formula; case; functional; E_vac − E_VBM [eV]
ordered In₀.₂₅Ga₀.₇₅Se₀.₇₅S₀.₂₅; nanosheet; DFT-r2SCAN; 6.14